formula; space group; system; functional; remark; result
O₂₀Ta₃V₅; P4; -; r2SCAN+U; -; E_f -2.63 eV atom⁻¹
Ba₂CrKNbO₉Re; P6₃/mmc; -; r2SCAN; -; E_f -2.63 eV atom⁻¹
Na3Ca3Mg3Sb2PTe3; P31m; -; r2SCAN; -; E_f -1.10 eV atom⁻¹
CaLaIn6; Fm-3m; (211) surface; r2SCAN; -; E_vac − E_F 3.61 eV
Fe₁₂Sb₇Tb₅; P4/mmm; -; r2SCAN; "4f moments left out; the magnetic order is undecided"; "max. atomic moment 3.10 μ_B; magnetization 0.78 T; modulus of the electron spin polarization P(E_F) 26 %; energy of the lowest non-ferromagnetic order relative to the ferromagnetic state 0.0 meV per magnetic atom"
Sc₃Ta₂Ti; P4mm; -; r2SCAN; -; net magnetic moment μ 0.00 μB per atom
CaN₂W; P2₁/m; -; r2SCAN; -; incompressibility 218 GPa
TiTaO3N; P21; -; r2SCANh, of the electrons alone, at long wavelengths; -; "birefringence 0.124; refr. index 2.639"
Li2Ca6Sc4O11; P-3m1; -; r2SCAN, from the optical spectrum; -; conduction-electron plasma energy 2.42 eV
PtI₂ (platinous iodide); R3̄; temperature: 600, bands: hse06, doping: 21; Boltzmann transport at a constant relaxation time (r2SCAN's bands fitted to HSE06's, with spin-orbit coupling); -; "thermoelectric power for 10²¹ electrons/cm³ at 600 K assuming a constant relaxation time -83 μV/K; conductivity effective mass m*_c at 600 K for an electron concentration of 10²¹ cm⁻³ 1.72 m_0; complexity factor N_v*K* for n-type doping of 10²¹ carriers/cm³ at 600 K 0.8; (S²σ)_max for electron doping (CRTA, τ = 10 fs, T = 600 K) 13.6 μW/(cm K²); n-type PF_max (best axis, 600 K, τ = 10 fs) 22.3 μW/(cm K²); n-type power factor anisotropy at 600 K (best-axis peak over worst-axis value at the same doping) 2.4"
CsAu4; P-6m2; -; r2SCAN; -; "bandwidth of hyperbolic dispersion 1.35 eV; C* 4; CIELAB L* 75; CIELAB a* 3; colour coordinate b* 2; lowest plasma energy ħω_p over all polarisations 1.62 eV"
Cs₂FeO₄ (caesium ferrate); Pnma; -; r2SCANh; -; "calculated smallest direct band-gap energy E_g,dir 3.11 eV; mass density 4.38 g/cc; E_hull (compound itself excluded from the hull) -30 meV per atom"
Cu₂Lu₅Ni₄Pb₂Pt₄Sb₈Y₅; I4̄; -; r2SCAN; -; "mass density 9.60 g/cc; energy of cohesion 4.92 eV atom⁻¹"
As₂Mg₂Se₃Te₂; P3̄m1; temperature: 600, bands: hse06, carriers: electrons, doping: 19; strained cells' levels (r2SCAN, without spin-orbit coupling); -; conduction-band deformation potential 3.7 eV
Ba₃Bi₂O; Pbam; -; r2SCAN+rVV10; -; mean atomic volume 35.1 Å3/atom
GeRuS₄Sn₂; P1; -; HSEsol; -; net magnetic moment μ 0.00 μB per atom
La₄O₁₉Rh₆; I23; -; r2SCAN; -; E_f -1.91 eV atom⁻¹
HgPbSe₂; P3m1; (101̄1) slab; r2SCAN+rVV10; -; surface energy per unit area 0.41 J m-2
Os₄Si₄SrTh; P4/mmm; -; r2SCAN; -; mean atomic volume 18.1 Å3/atom
O₁₁Ta₂TiTl₂W; C2/c; -; r2SCAN; -; mean atomic volume 12.3 Å3/atom
AsGeNb₂Si₂; P4mm; -; a learned potential, harmonic, on a structure that the potential relaxed and DFT didn't; -; "wavenumber of the lowest-lying q = 0 optical phonon computed with an ML potential (negative for an unstable mode) 118 cm^-1; maximum phonon frequency at Γ from a machine-learned interatomic potential (no NAC) 425 cm^-1; minimum phonon frequency over cell-doubling q-points with a machine-learned interatomic potential (negative values denote imaginary frequencies) 70 cm^-1; imaginary soft-mode frequency from an ML potential (most negative value, 0 if none) 0 cm^-1; highest phonon wavenumber calculated with a machine-learning force field 477 cm^-1; average vibrational frequency calculated with a machine-learned force field 242 cm^-1"
B₄HMn₄; Pmm2; -; r2SCAN; -; incompressibility 219 GPa
AgGeMg₂PdSb; Pmm2; -; r2SCAN+rVV10; -; mean atomic volume 20.3 Å3/atom
Cl₁₂MnV₅; P3̄m1; -; r2SCAN+U+rVV10; -; "mass density 3.10 g/cc; E_hull (compound itself excluded from the hull) 1 meV per atom"